Simulation summary

Compound & System & Functional & Remark & Result \\
\hline
Si(110) with a single hydrogen atom chemisorbed on each first-layer silicon atom & etch step (*Si)(*SiH)2Si• + SF6(g) → (*Si)(*SiH)2SiF + SF5(g) (the dangling bond taking F from SF6), 1.25 nm² surface cell & HSE06-D3(BJ)//r2SCAN+rVV10 & its k-points omit Γ, so the gap may be too wide & theoretical electronic band gap of the thin slab prior to the step, with surface states included 1.57 eV; energy of the highest occupied state of the initial slab, referenced to vacuum -5.28 eV; pre-reaction lowest unoccupied energy level of the slab with respect to vacuum -3.71 eV; theoretical transition-state bandgap of the thin slab with surface states 1.21 eV; theoretical gap between the highest occupied and lowest unoccupied levels of the thin slab, surface states included, after the step and loss of any gaseous product 2.51 eV; highest occupied eigenvalue of the reacted slab, referenced to the vacuum level, with no gas-phase products present -5.69 eV \\
amorphous SiO$_{2}$ with an areal fluorine density of 4.1 atoms/nm² & etch step (*O)2SiF2 + COF2(g) → (*O)SiF3 + *OCOF (COF2 breaking the Si-O back bond; once the site has reacted with 1 HF), fourfold-coordinated Si, initially 1.56/1.57 Å from its F neighbors and 1.60/1.60 Å from its O neighbors, 1.60 Å bond dissociates, 1.45 nm² simulation cell & HSE06-D3(BJ)//r2SCAN+rVV10 & one edge is a state of the slab's back; one patch of a glass that a learned potential made; one site of one small amorphous model; the surface is metastable, as it has a lower form & theoretical electronic band gap of the thin slab prior to the step, with surface states included 7.67 eV; energy of the highest occupied state of the initial slab, referenced to vacuum -9.83 eV; pre-reaction lowest unoccupied energy level of the slab with respect to vacuum -2.16 eV; theoretical transition-state bandgap of the thin slab with surface states 7.52 eV; theoretical thin-slab band gap including surface states with the products adsorbed 7.41 eV \\